DFT results

| Crystal | Space group | Theory | Bulk modulus [GPa] |
|---|---|---|---|
| Ca3HfZr2Sb6 | Cm | PET-MAD-S 1.6 (machine-learned potential) | 57 |